Simulation summary

Task: estimate the PBE0-D3(BJ) result for the gas-phase reaction SbCl2 → SbCl + Cl.
Answer: Sb-Cl distance to the leaving ligand in the reactant 2.337 Å, total Wiberg-Mayer bond order to the leaving ligand 0.94, relaxed force constant of the bond that breaks 220 N/m, Bader charge on the leaving ligand in the reactant -0.54 e and electronic dissociation energy to unrelaxed fragments 326 kJ/mol